Calculated properties

Formula  Symmetry  Case  Method  Remark  Result
gas-phase reaction SiH3(OEt) → SiH4 + MeCHO  -  -  CCSD(T)//PBE0-D3(BJ)  not checked against measurements  one-step enthalpic barrier at 298 K 299.4 kJ/mol
bixbyite In2O3  Ia-3  Co on In's site, in its lowest form at each charge  DD-r2SCAN  the supercell may bias an open shell's anisotropy; not checked against measurements  biaxial strain coefficient of the defect formation energy ((001) plane, tensile positive), lowest value over all orientations, charge state -1, Fermi energy at the valence-band edge 35 meV/%; max. slope of formation energy vs. (001) biaxial tensile strain across orientational variants of the defect, q = -1, EF = VBM 38 meV/%; strain derivative of the defect formation energy for uniaxial stress along [110] (tensile strain positive), charge state -1, EF at the VBM, minimum over defect orientations 12 meV/%; formation energy change per unit tensile strain under [110] uniaxial stress, highest value over orientations, q = -1, EF at the valence band maximum 16 meV/%
H2O on clean RuO2(110)  -  molecular adsorption, coverage 0.85 nm⁻²  r2SCAN+rVV10  the slab's magnetism is unchecked; the slab's magnetism is probably much exaggerated  total Bader charge summed over the adsorbate atoms, net of nuclear charge 0.10 e; work function shift upon adsorption -0.37 eV; magnitude of the net Hirshfeld spin moment on the adsorbate 0.00 μ_B
a free-standing (001) film of 6 cation layers cut from monoclinic (P21/c) ZrO2  -  with 1 × (3 O replaced by 2 N) on each face per 27 Å² cell  r2SCAN+rVV10  not checked against measurements  surface formation energy (mean of both faces, relative to the crystal and free NH3 and H2O at 0 K) 5.1 J m-2; energy with respect to the bulk monoclinic (P21/c) phase and isolated NH3 and H2O molecules at 0 K 1419.3 meV per cation; ΔE_rxn for the bare film reacting with NH3 to release H2O, per 3 O exchanged for 2 N (negative = exothermic) 5.457 eV; magnitude of the vacuum-level offset between the two faces 0.00 eV; change in ionization potential relative to the bare film (from the bulk VBM, averaged over both surfaces) 0.28 eV
Ru (0001), bare  -  reaction Ru(chd)(CO)3 → Ru(chd)(CO)2* + CO* (Ru(chd)(CO)3 = tricarbonyl(1,3-cyclohexadiene)ruthenium) at a full inhibitor layer of 3-hexyne (bound by hexyne → C6H9* + ½ H2; 3.2 per nm²), less one molecule per cell,, in-plane cell area 1.57 nm²  rev-vdW-DF2//r2SCAN+rVV10  not checked against measurements; other bonds change too; the inhibitors move aside, over an unknown barrier; the top may be a constrained point on the way into the layer  transition-state energy relative to the separated reactants 0.23 eV; ETS(inhibited) − ETS(uninhibited), each at its best site 3.67 eV
reaction SnH3(SH)(g) → SnH3(g) + SH(g)  -  -  PBE0-D3(BJ)//ωB97X-D3(BJ)  not checked against measurements  bond dissociation energy (BDE) at 0 K 3.07 eV
bare W(110)  -  S atom (in C2H5S; bonded to C, and to 3 W of the surface) of the adsorbed product of the step EtSH → SEt* + H* (EtSH dissociates at a bond to H), coverage 0.88 per nm²  r2SCAN+rVV10  the product may have lower forms  S-C bond distance 1.85 Å; shortest S–W_surf bond distance 2.42 Å; longest S–W(surf) bond length 2.43 Å; height z (z = 0 at the top heavy atom of the adsorbate-free surface) 1.8 Å
Si  Fd-3m, cubic  30° Shockley partial dislocation with an H interstitial, Burgers vector 1/6⟨112⟩, line along ⟨110⟩, glide plane (111), core structure: glide set, with its core atoms paired along the line, one defect per 15.4 Å of line  DFT (r2SCAN)  -  distance between hydrogen and its closest atom in the bulk, charge +1 1.59 Å; Löwdin partial charge of H in the bulk for the +1 charge state -0.11 e
the gas-phase dissociative electron attachment e⁻ + tmeda → CH3NCH2CH2N(CH3)2⁻ + CH3  -  parent molecule: tetramethylethylenediamine  CCSD(T)//ωB97X-D3(BJ)  not checked against measurements  thermochemical threshold at 0 K 2.49 eV
ZrCl4 on clean Pt(111)  -  molecular adsorption, coverage 0.94 nm⁻²  r2SCAN+rVV10  -  min. d(Zr–Pt), adsorbate Zr to surface Pt 2.51 Å; min. d(Cl–Pt), adsorbate Cl to surface Pt 2.42 Å; largest change in zirconium-chlorine bond length on adsorption 0.220 Å
amorphous hydrogenated silicon nitride (SiN:H) with 20 atomic percent hydrogen (simulation cell Si44N62H26)  -  reaction Si-N + H2S → Si-SH + H-N of one molecule with one Si-N bond, at one 1.79 Å bond picked for a low transition state, with the attacked Si bonded to 1 H and 3 N, and the leaving N to 1 H and 2 Si at angles of 119° and 126° to the bond  PBE0-D3(BJ) on r2SCAN+rVV10 geometries  the glass is a bond-switching model  calculated gamma-point energy gap of the simulation cell before exposure to the molecule 6.19 eV; calculated zone-centre energy gap of the cell before the neighbouring molecule reacts 6.07 eV; calculated Γ-point band gap of the cell at the transition state 5.94 eV; calculated HOMO–LUMO gap of the product cell at Γ 6.06 eV
PF3 adsorbed on Si-terminated hexagonal MoSi2(10-11)  -  -  detailed balance with unit sticking on r2SCAN+rVV10//rev-vdW-DF2  the same calculation in rev-vdW-DF2 missed its lab check on binding energies  log10(kd/s⁻¹) for desorption at 200 °C 3.3; log10(kd/s⁻¹) for desorption at 300 °C 5.7; log10(kd/s⁻¹) for desorption at 400 °C 7.3
bare TiN(100)  -  surface N atom (bonded to 5 Ti, and to Si of the adsorbate; level with the adsorbate-free surface's top heavy atom; one of 2 alike) beside reacted trisilylamine (rearranged), coverage 0.86 per nm²  r2SCAN on r2SCAN+rVV10 geometries  other products may be lower  N Bader charge (ground state) -1.92 e; Bader charge on core-ionised N, counting the hole's positive charge -1.57 e; CLS_max − CLS_min for N 1s over like atoms (initial state) 0.29 eV
an isolated pair of neutral P and Ar atoms  -  lowest electronic state found, positive if the Ar end is positive  scalar-relativistic r2SCAN  -  dipole moment with the atoms 0.15 Å apart -0.85 D; dipole moment with the atoms 0.2 Å apart -1.68 D; dipole moment with the atoms 0.25 Å apart -2.11 D; dipole moment with the atoms 0.3 Å apart -2.44 D; dipole moment with the atoms 0.35 Å apart 0.37 D; dipole moment with the atoms 0.4 Å apart 0.74 D
4-atom Au cluster on the Ti(0001) surface  -  no chemical reaction with the support  RPBE  the same calculation in r2SCAN+rVV10 missed its lab check; the slab's magnetism may be an artefact  energy of the heaped or upright form less the flat-lying form 1.71 eV
dissociation of In(AsH3)⁺ into In and AsH3⁺ in the gas phase  -  -  ωB97M-V//ωB97X-D3(BJ)  not checked against measurements  ΔE of dissociation at 0 K 4.48 eV